Simulation summary

[scalar-relativistic PBE0] free pair of neutral cobalt and cesium atoms, lowest state identified, atoms colliding head-on, vs. initial relative kinetic energy (remark: not checked against measurements): classical turning point at 1000 eV = 0.628 Å, classical turning point at 3000 eV = 0.4516 Å
[scalar-relativistic MP2] free pair of neutral silicon and lanthanum atoms, lowest state identified, atoms colliding head-on, vs. initial relative kinetic energy (remark: not checked against measurements; less sure, as one determinant describes the pair poorly): classical turning point at 1 eV = 1.907 Å, classical turning point at 3 eV = 1.819 Å, classical turning point at 10 eV = 1.643 Å, classical turning point at 30 eV = 1.413 Å
[scalar-relativistic r2SCAN] free pair of neutral krypton and niobium atoms, lowest state identified, atoms colliding head-on, vs. initial relative kinetic energy (remark: not checked against measurements): classical turning point at 1 eV = 2.272 Å, classical turning point at 3 eV = 2.049 Å, classical turning point at 10 eV = 1.766 Å, classical turning point at 30 eV = 1.482 Å, classical turning point at 100 eV = 1.169 Å, classical turning point at 300 eV = 0.897 Å
[scalar-relativistic ωB97M-V] free pair of neutral nitrogen and mercury atoms, lowest state identified, atoms colliding head-on, vs. initial relative kinetic energy (remark: not checked against measurements): classical turning point at 1000 eV = 0.4796 Å, classical turning point at 3000 eV = 0.3208 Å
[scalar-relativistic PBE0] free pair of neutral helium and osmium atoms, lowest state identified, atoms colliding head-on, vs. initial relative kinetic energy (remark: not checked against measurements; lacks spin-orbit coupling, which matters here): classical turning point at 1 eV = 1.809 Å, classical turning point at 3 eV = 1.355 Å, classical turning point at 10 eV = 1.108 Å, classical turning point at 30 eV = 0.895 Å, classical turning point at 100 eV = 0.663 Å
[scalar-relativistic ωB97M-V] free pair of neutral sulfur and technetium atoms, lowest state identified, atoms colliding head-on, vs. initial relative kinetic energy (remark: not checked against measurements): classical turning point at 1000 eV = 0.541 Å, classical turning point at 3000 eV = 0.3696 Å
[scalar-relativistic CCSD(T)] an isolated pair of neutral Ca and Sc atoms, lowest electronic state found, head-on collision, by centre-of-mass energy (remark: not checked against measurements): classical turning point at 3000 eV = 0.3168 Å
[scalar-relativistic MP2] free pair of neutral potassium and nickel atoms, lowest state identified, atoms colliding head-on, vs. initial relative kinetic energy (remark: not checked against measurements; far from CCSD(T), as second order isn't enough): classical turning point at 10 eV = 1.334 Å
[scalar-relativistic PBE0] free pair of neutral titanium and strontium atoms, lowest state identified, atoms colliding head-on, vs. initial relative kinetic energy (remark: not checked against measurements): classical turning point at 1000 eV = 0.566 Å, classical turning point at 3000 eV = 0.389 Å
[scalar-relativistic r2SCAN] an isolated pair of neutral N and Tl atoms, lowest electronic state found, head-on collision, by centre-of-mass energy (remark: not checked against measurements; lacks spin-orbit coupling, which matters here): classical turning point at 1 eV = 1.660 Å, classical turning point at 3 eV = 1.548 Å, classical turning point at 10 eV = 1.359 Å, classical turning point at 30 eV = 1.155 Å, classical turning point at 100 eV = 0.910 Å
[scalar-relativistic PBE0] an isolated pair of neutral Cr and Hf atoms, lowest electronic state found, head-on collision, by centre-of-mass energy (remark: not checked against measurements): classical turning point at 300 eV = 0.831 Å, classical turning point at 1000 eV = 0.623 Å, classical turning point at 3000 eV = 0.4496 Å
[scalar-relativistic r2SCAN] free pair of neutral neon and iron atoms, lowest state identified, atoms colliding head-on, vs. initial relative kinetic energy (remark: not checked against measurements): classical turning point at 1 eV = 1.817 Å, classical turning point at 3 eV = 1.566 Å, classical turning point at 10 eV = 1.316 Å, classical turning point at 30 eV = 1.081 Å, classical turning point at 100 eV = 0.817 Å, classical turning point at 300 eV = 0.589 Å
[scalar-relativistic LDA] free pair of neutral neon and lanthanum atoms, lowest state identified, atoms colliding head-on, vs. initial relative kinetic energy (remark: not checked against measurements): classical turning point at 1 eV = 2.071 Å, classical turning point at 3 eV = 1.830 Å, classical turning point at 10 eV = 1.544 Å, classical turning point at 30 eV = 1.255 Å, classical turning point at 100 eV = 0.964 Å, classical turning point at 300 eV = 0.741 Å
[scalar-relativistic LDA] free pair of neutral hafnium and platinum atoms, lowest state identified, atoms colliding head-on, vs. initial relative kinetic energy (remark: not checked against measurements; lacks spin-orbit coupling, which matters here): classical turning point at 1 eV = 1.700 Å, classical turning point at 3 eV = 1.664 Å, classical turning point at 10 eV = 1.570 Å, classical turning point at 30 eV = 1.420 Å, classical turning point at 100 eV = 1.201 Å
[scalar-relativistic ωB97M-V] free pair of neutral chlorine and chromium atoms, lowest state identified, atoms colliding head-on, vs. initial relative kinetic energy (remark: not checked against measurements): classical turning point at 1000 eV = 0.4709 Å, classical turning point at 3000 eV = 0.3114 Å
[scalar-relativistic Hartree-Fock] free pair of neutral iron and germanium atoms, lowest state identified, atoms colliding head-on, vs. initial relative kinetic energy (remark: not checked against measurements): classical turning point at 1000 eV = 0.542 Å, classical turning point at 3000 eV = 0.3839 Å
[scalar-relativistic MP2] an isolated pair of neutral V and Pt atoms, lowest electronic state found, head-on collision, by centre-of-mass energy (remark: not checked against measurements; lacks spin-orbit coupling, which matters here): classical turning point at 30 eV = 1.283 Å, classical turning point at 100 eV = 1.065 Å
[scalar-relativistic PBE0] an isolated pair of neutral Nb and Rh atoms, lowest electronic state found, head-on collision, by centre-of-mass energy (remark: not checked against measurements): classical turning point at 1 eV = 1.655 Å, classical turning point at 3 eV = 1.606 Å, classical turning point at 10 eV = 1.495 Å, classical turning point at 30 eV = 1.335 Å, classical turning point at 100 eV = 1.116 Å, classical turning point at 300 eV = 0.905 Å
[scalar-relativistic LDA] an isolated pair of neutral As and Hf atoms, lowest electronic state found, head-on collision, by centre-of-mass energy (remark: not checked against measurements; lacks spin-orbit coupling, which matters here): classical turning point at 1 eV = 1.771 Å, classical turning point at 3 eV = 1.716 Å, classical turning point at 10 eV = 1.585 Å, classical turning point at 30 eV = 1.388 Å, classical turning point at 100 eV = 1.126 Å
[scalar-relativistic r2SCAN] free pair of neutral sulfur and germanium atoms, lowest state identified, atoms colliding head-on, vs. initial relative kinetic energy (remark: not checked against measurements): classical turning point at 1000 eV = 0.502 Å, classical turning point at 3000 eV = 0.3318 Å
[scalar-relativistic ωB97M-V] free pair of neutral aluminum and sulfur atoms, lowest state identified, atoms colliding head-on, vs. initial relative kinetic energy (remark: not checked against measurements): classical turning point at 1000 eV = 0.4034 Å, classical turning point at 3000 eV = 0.2438 Å
[scalar-relativistic LDA] an isolated pair of neutral Zr and Sb atoms, lowest electronic state found, head-on collision, by centre-of-mass energy (remark: not checked against measurements): classical turning point at 1000 eV = 0.700 Å, classical turning point at 3000 eV = 0.4959 Å
[scalar-relativistic ωB97M-V] an isolated pair of neutral Ge and Re atoms, lowest electronic state found, head-on collision, by centre-of-mass energy (remark: not checked against measurements): classical turning point at 300 eV = 0.893 Å, classical turning point at 1000 eV = 0.666 Å, classical turning point at 3000 eV = 0.492 Å
[scalar-relativistic Hartree-Fock] free pair of neutral indium and gold atoms, lowest state identified, atoms colliding head-on, vs. initial relative kinetic energy (remark: not checked against measurements): classical turning point at 1000 eV = 0.760 Å, classical turning point at 3000 eV = 0.559 Å
[scalar-relativistic LDA] free pair of neutral barium and lanthanum atoms, lowest state identified, atoms colliding head-on, vs. initial relative kinetic energy (remark: not checked against measurements): classical turning point at 1000 eV = 0.747 Å, classical turning point at 3000 eV = 0.537 Å
[scalar-relativistic ωB97M-V] free pair of neutral hydrogen and antimony atoms, lowest state identified, atoms colliding head-on, vs. initial relative kinetic energy (remark: not checked against measurements): classical turning point at 1000 eV = 0.204 Å, classical turning point at 3000 eV = 0.109 Å
[scalar-relativistic CCSD(T)] an isolated pair of neutral Mg and Pb atoms, lowest electronic state found, head-on collision, by centre-of-mass energy (remark: not checked against measurements): classical turning point at 3000 eV = 0.392 Å
[scalar-relativistic Hartree-Fock] free pair of neutral chlorine and niobium atoms, lowest state identified, atoms colliding head-on, vs. initial relative kinetic energy (remark: not checked against measurements): classical turning point at 1 eV = 1.820 Å, classical turning point at 3 eV = 1.742 Å, classical turning point at 10 eV = 1.573 Å, classical turning point at 30 eV = 1.339 Å, classical turning point at 100 eV = 1.051 Å, classical turning point at 300 eV = 0.799 Å
[scalar-relativistic LDA] free pair of neutral manganese and copper atoms, lowest state identified, atoms colliding head-on, vs. initial relative kinetic energy (remark: not checked against measurements): classical turning point at 1 eV = 1.674 Å, classical turning point at 3 eV = 1.579 Å, classical turning point at 10 eV = 1.401 Å, classical turning point at 30 eV = 1.182 Å, classical turning point at 100 eV = 0.937 Å, classical turning point at 300 eV = 0.721 Å
[scalar-relativistic LDA] an isolated pair of neutral Fe and Ir atoms, lowest electronic state found, head-on collision, by centre-of-mass energy (remark: not checked against measurements; lacks spin-orbit coupling, which matters here): classical turning point at 1 eV = 1.571 Å, classical turning point at 3 eV = 1.524 Å, classical turning point at 10 eV = 1.413 Å, classical turning point at 30 eV = 1.259 Å, classical turning point at 100 eV = 1.053 Å
[scalar-relativistic PBE0] free pair of neutral tungsten and thallium atoms, lowest state identified, atoms colliding head-on, vs. initial relative kinetic energy (remark: not checked against measurements): classical turning point at 300 eV = 1.026 Å, classical turning point at 1000 eV = 0.782 Å, classical turning point at 3000 eV = 0.590 Å
[scalar-relativistic CCSD(T)] an isolated pair of neutral Ge and Y atoms, lowest electronic state found, head-on collision, by centre-of-mass energy (remark: not checked against measurements; less sure, as one determinant describes the pair poorly): classical turning point at 10 eV = 1.640 Å